Calculations on Sb at the vanadium position (site 1 of 2) in Zn2V3O8 (C2/m) (site fraction 1/6) with r2SCAN yield a net spin magnetisation per cell of 2 Bohr magnetons and a largest single-site spin moment (m_max) of 1.435 Bohr magnetons.

With HSE06, we obtain for the (100) face of EuFCl (P4/nmm) (d_slab = 10.1 Å) a calculated energy band gap of 2.31 eV.

Calculations on neutral Fe on the Co site in FeCoGa (I4mm) (27-atom supercell) with HSE12s yield a near-Fermi-level density of states (DOS, window half-width ≈ 0.4 eV) of 0.254 states/eV per atom, a spin polarisation near the Fermi level of -24.06 %, a net spin magnetisation per cell of 45.09 Bohr magnetons and a largest single-site spin moment (m_max) of 3.392 Bohr magnetons.

Calculations on neutral Co on the Hf site (next to 4 Co and 4 Fe) in Hf3FeCo2 (P-3m1) (36-atom supercell) with PBEsol yield a near-Fermi-level density of states (DOS, window half-width ≈ 0.4 eV) of 0.779 states/eV per atom, a spin polarisation near the Fermi level of 1.11 %, a net spin magnetisation per cell of 11.07 Bohr magnetons and a largest single-site spin moment (m_max) of 1.321 Bohr magnetons.

With LDA, we obtain for a (11-20) film of AuBi2As (about 10 Å thick (on the ordered crystal's own axes), with Cu for the outermost Au) (remark: doubtful) a near-Fermi-level density of states (DOS, window half-width ≈ 0.2 eV) of 0.460 states/eV per atom.

With AM05, we obtain for Na at the Ag position in AgNO3 (lunar caustic) (P2_12_12) (site fraction 1/8) (remark: doubtful: it includes the strain energy of another functional's geometry) an energy of substitution of -3.51 eV.

Calculations on Sb2OSSe (C2/m) with rev-vdW-DF2 yield a ΔEf of -0.71 eV atom⁻¹.

With r2SCAN, we obtain for Zr2Pd2Cu2GaAl (P-4m2) a near-Fermi-level density of states (DOS, window half-width ≈ 0.4 eV) of 0.415 states/eV per atom.